Calculated properties

DFT-LDA gives sulfur-site chlorine (site 1 of 2) in monoclinic CdCu2GeS3Te (Cm) (1 out of 12) (remark: doubtful: it includes the strain energy of another functional's geometry) a substitution energy of 0.16 eV.
r2SCAN+SOC predicts that carbon-site boron (next to 1 Mo and 3 Si) in rhombohedral MoWSi3C5 (R3m) (1 out of 20) has a substitution energy of 1.14 eV.
vdW-DF-cx predicts that Nb substituting for W in Ta2WMoS8 (P-6m2) (1 in 4) (remark: doubtful: it includes the strain energy of another functional's geometry) has a substitution energy of -0.89 eV.
SevenNet-0+D3(BJ) (machine-learned potential) gives Se substituting for S (3-fold site) in Sb2STe2 (Cm) (1 in 6) a substitution energy of 0.01 eV.
r2SCAN+rVV10 predicts that Ti substituting for Y in Ba2CaYTe4 (P2/m) (1 in 4) (remark: doubtful: it includes the strain energy of another functional's geometry) has a substitution energy of 2.20 eV.
r2SCAN meta-GGA gives manganese-site bismuth in rock-salt MnN (Fm-3m) (1 out of 16) (remark: not the ground state; doubtful) a substitution energy of 5.23 eV.
SCAN+rVV10 predicts that aluminum-site silicon in tetragonal Al2NiNb (P4/mmm) (1 out of 16) (remark: doubtful: it includes the strain energy of another functional's geometry) has a substitution energy of 0.35 eV.
HSE06 hybrid DFT predicts that copper-site nickel in orthorhombic CuRhTi6 (Fmmm) (1 out of 4) has a substitution energy of -0.52 eV.
rVV10 predicts that iodine-site bromine (next to 1 Ca and 2 Cd) in monoclinic CdCaI4 (C2/m) (1 out of 24) has a substitution energy of -0.33 eV.
PET-OMat-S (machine-learned potential) predicts that platinum-site cobalt in tetragonal PtSr2H4 (I4/mmm) (1 out of 5) has a substitution energy of 2.52 eV.
r2SCAN+SOC gives Te substituting for P in Ni5ZnP (P4/mmm) (1 in 4) (remark: doubtful: it includes the strain energy of another functional's geometry) a substitution energy of 2.77 eV.
r2SCAN+rVV10+SOC gives selenium-site tellurium (6-fold site) in monoclinic Y4Se3O2 (C2/m) (1 out of 9) (remark: doubtful: it includes the strain energy of another functional's geometry) a substitution energy of 1.63 eV.
GGA-PBEsol gives astatine-site iodine in cubic ThFr2At6 (Fm-3m) (1 out of 24) a substitution energy of -0.37 eV.
PET-OMAD-S (machine-learned potential) gives Pd substituting for Ti in TiAl2 (I41/amd) (1 in 8) a substitution energy of -0.01 eV.
GGA-PBEsol predicts that aluminum-site germanium (site 2 of 2) in orthorhombic ordered CoGa0.25Al0.75 (Pmmm) (1 out of 12) has a substitution energy of 0.84 eV.
DFT-LDA predicts that selenium-site arsenic (next to 2 Pb and 4 Sn) in triclinic SnPbSe2 (P-1) (1 out of 12) (remark: doubtful: it includes the strain energy of another functional's geometry) has a substitution energy of 1.01 eV.